First-principles data

γ-Mg2SiO4 was studied in optB88-vdW, where its calculated VBM–CBM gap equals 4.78 eV. Measurements on Mg2SiO4 (forsterite, Pnma) find a band gap of 8.7 eV (300 K, normal-incidence specular reflectance). Al4In2P3Sb3 (P3m1, #156) (-1% equibiaxial strain in (11-20)) was studied in r2SCAN, where its E_strain equals 2.105 meV/atom and its ⟨σ_∥⟩ (tension positive) equals -1.293 GPa. Within MACE-MPA-0 (machine-learned potential), antiperovskite InLa3O (remark: without LO-TO splitting) is found to have a maximum zone-center phonon frequency (no LO-TO splitting) of 243 cm⁻¹. Within PET-MAD-S 1.6 (machine-learned potential), Al2S2Se (I4_1md, #109) (remark: without LO-TO splitting) is found to have a maximum zone-center phonon frequency (no LO-TO splitting) of 505 cm⁻¹. HfZrAl (P63/mmc) was studied in r2SCAN, where its c-axis resistivity scaling figure of merit (ρ_0λ) equals 8.729 10⁻¹⁶ Ω m². Within r2SCAN, YLaCa4N4 (P2/m, #10) is found to have an average distance from La to its 6 nearest neighbors of 2.585 Å and an average distance from Y to its 6 nearest neighbors of 2.518 Å. AuNaS3 (C2/c, #15) was studied in mBEEF, where its formation energy from the elements equals -0.45 eV/atom. Within r2SCAN, CdBeSi2P4 (I-4, #82) (remark: without LO-TO splitting) is found to have a maximum zone-center phonon frequency (no LO-TO splitting) of 519 cm⁻¹. Cu2CaSiSe4 (I-42m, #121) was studied in PBEsol+SOC, where its calculated minimum vertical band gap equals 1.147 eV. Within PBEsol, Sr3GeO5 (P-43m, #215) (under an applied pressure of 15 GPa) is found to have a calculated VBM–CBM gap of 2.55 eV. WScCa2O6 (C2/m, #12) was studied in LDA, where its volume equals 11.7 A^3/atom. CaMgTe2 (P-4m2) was studied in PBEsol, where its calculated VBM–CBM gap equals 2.31 eV. Within HSE06, ZnAgCuSiSTe3 (P1, #1) (-1.6% equibiaxial strain in (001)) is found to have a calculated minimum vertical band gap of 1.182 eV, an E_strain of 2.731 meV/atom and a ⟨σ_∥⟩ (tension positive) of -1.064 GPa. Within HSE06, Al3CoTa2 (R-3m, #166) is found to have a stiffness matrix element C33 of 372.3 GPa, a stiffness matrix element C44 of 125.3 GPa, a VRH Poisson's ratio of 0.255, a longitudinal wave speed c_L in a polycrystal of 5.920 km s⁻¹, a speed of sound (shear waves, polycrystal) of 3.396 km s⁻¹ and a Θ_D (elastic) of 460.9 K. FeS (P4/nmm, #129) (under uniaxial strain of +2% in the [100] direction) was studied in r2SCAN, where its calculated VBM–CBM gap equals 0.00 eV. Experimentally, unstrained FeS (phase not stated) has a band gap of 0.1 eV. Within r2SCAN, Sr2SF2 (I4/mmm) is found to have a volume of 19.5 A^3/atom.